First-principles data

compound	method	remark	log10 of the desorption rate constant in s⁻¹ at 200 °C	log10 of the desorption rate constant in s⁻¹ at 300 °C	log10 of the desorption rate constant in s⁻¹ at 400 °C
CH$_2$CCH$_2$ adsorbed on the Ir(211) surface	detailed balance with unit sticking on RPBE//rev-vdW-DF2	the same calculation in rev-vdW-DF2 missed its lab check on binding energies	-3.3	0.4	2.9
AlH2(N(CH3)2) adsorbed on Al-terminated RuAl(100)	detailed balance with unit sticking on r²SCAN+rVV10//rev-vdW-DF2	the same calculation in rev-vdW-DF2 missed its lab check on binding energies	-12.4	-7.0	-3.3
CH$_3$NC(CH$_3$)NCH$_2$ on Ni-terminated δ-Ni$_2$Si(100), axes b < a < c	detailed balance with unit sticking on r²SCAN+rVV10//rev-vdW-DF2	the same calculation in rev-vdW-DF2 missed its lab check on binding energies	-13.5	-7.9	-4.0
CH$_3$OH on the mixed nickel/silicon-terminated NiSi (111) surface	detailed balance with unit sticking on r²SCAN+rVV10//rev-vdW-DF2	the same calculation in rev-vdW-DF2 missed its lab check on binding energies	6.1	7.8	9.0
CH$_3$N(CH$_3$)CH$_2$CHCH$_2$ on Al-terminated θ-CuAl$_2$(001)	detailed balance with unit sticking on rev-vdW-DF2	this method missed its lab check on binding energies	-0.4	3.0	5.4
cyclo-[C(CH$_2$CH$_3$)CH$_2$CH$_2$CH$_2$CH] on Si-terminated CoSi$_2$(111)	detailed balance with unit sticking on rev-vdW-DF2	this method missed its lab check on binding energies	9.8	11.0	11.7
RuF5 adsorbed on Ru(0001)	detailed balance with unit sticking on rev-vdW-DF2	this method missed its lab check on binding energies	-28.2	-20.2	-14.5
SiCl$_3$OCH(CH$_3$)$_2$ adsorbed on the (131) surface of C54-phase TiSi$_2$ with mixed Si/Ti termination (lattice parameters a < b < c)	detailed balance with unit sticking on optB88-vdW//rev-vdW-DF2	the same calculation in rev-vdW-DF2 missed its lab check on binding energies	4.3	6.7	8.3
CHCCCH adsorbed on the Mo(110) surface	detailed balance with unit sticking on rev-vdW-DF2	this method missed its lab check on binding energies	-43.5	-32.7	-25.1
C$_6$H$_6$ on tetragonal MoSi$_2$(112) with Si termination	detailed balance with unit sticking on r²SCAN+rVV10//rev-vdW-DF2	the same calculation in rev-vdW-DF2 missed its lab check on binding energies	7.6	9.2	10.3
SiO on the mixed aluminum/iridium-terminated IrAl (110) surface	detailed balance with unit sticking on RPBE//rev-vdW-DF2	the same calculation in rev-vdW-DF2 missed its lab check on binding energies; a pose that displaces a surface atom is lower	-9.5	-5.1	-2.1
Al(C$_2$H$_5$)Cl$_2$ on the mixed aluminum/cobalt-terminated CoAl (110) surface	detailed balance with unit sticking on optB88-vdW//rev-vdW-DF2	the same calculation in rev-vdW-DF2 missed its lab check on binding energies; some starts fell apart, so it may be short-lived	-2.0	1.3	3.6
CH$_2$CHOH adsorbed on the Co(0001) surface	detailed balance with unit sticking on r²SCAN+rVV10//rev-vdW-DF2	the same calculation in rev-vdW-DF2 missed its lab check on binding energies	4.5	6.7	8.3
Ni(EtCp)2 adsorbed on Ni(111)	detailed balance with unit sticking on rev-vdW-DF2	this method missed its lab check on binding energies	-2.1	1.6	4.1
Al(CH$_3$)F$_2$ adsorbed on the Rh(211) surface	detailed balance with unit sticking on rev-vdW-DF2	this method missed its lab check on binding energies; some starts fell apart, so it may be short-lived	-2.3	1.0	3.3
SiCl4 adsorbed on Si-terminated NiSi2(111)	detailed balance with unit sticking on optB88-vdW//rev-vdW-DF2	the same calculation in rev-vdW-DF2 missed its lab check on binding energies	10.8	11.6	12.1